Simulation summary

| Compound | Case | Method | Remark | Result |
|---|---|---|---|---|
| adsorbed atomic Cl on Co/Si-terminated, (100)-oriented CoSi predosed with Si to a coverage of 13.7 × 10¹⁴ adatoms/cm² | 1.17 nm² surface supercell | rev-vdW-DF2 | - | shortest interfacial Cl–Si bond, adsorbate Cl to surface Si 2.10 Å |
| atom of chlorine bound to the silicon-terminated (111) face of NiSi2 already covered with 5.2 CH3 units per square nanometer | 1.15 nm² surface supercell | rev-vdW-DF2 | - | shortest interfacial Cl–Si bond, adsorbate Cl to surface Si 2.15 Å |
| TaCl5/β-Si3N4(0001) adsorption system, bare surface | 0.67 intact molecules per nm² | r2SCAN+rVV10 | partly dissociated, with a bond stretched by over 18%; the surface is metastable, as it has a lower form | closest bonding distance of adsorbate Cl to surface Si 2.08 Å; closest bonding distance of adsorbate Ta to surface N 1.96 Å; largest change in tantalum-chlorine bond length on adsorption 0.586 Å |